Calculated properties

dissociation of adsorbed CNH into adsorbed CN and an adsorbed H atom on Al-terminated γ-TiAl(110) was studied in harmonic transition-state theory on RPBE//rev-vdW-DF2, where its log10 of the forward rate constant in s⁻¹ (200 °C) equals 4.6, its log10 of the forward rate constant in s⁻¹ (300 °C) equals 6.1, its log10 of the forward rate constant in s⁻¹ (400 °C) equals 7.2 and its log10 of the backward rate constant in s⁻¹ (300 °C, per site at unit coverages) equals 3.1.
Within r²SCAN with HSE06 band edges + a polaron self-interaction correction, Znᵢ in cubic ceria (under the most favourable growth conditions for the dopant, Δμ_Zn = 0 eV relative to the elemental phase) (remark: a lower state may be missing; not checked against measurements) is found to have a formation energy with Fermi level at valence band top (charge +1) of 0.12 eV.
cyclo[CH₂CH₂CH₂CH₂CH₂CH₂CH₂CH]/PtSi(011), Si-terminated (axes b < a < c) was studied in rev-vdW-DF2, where its shortest bond from adsorbate C to surface Si equals 1.92 Å and its longest C-C bond length within the adsorbate equals 1.54 Å.
gaseous BMe(PH3) (name: methyl(phosphine)boron) was studied in ωB97M-V//ωB97X-D3(BJ) (remark: not checked against measurements; a ground state's spin is unsure), where its vertical ionization energy equals 6.63 eV and its adiabatic electron affinity equals 0.25 eV.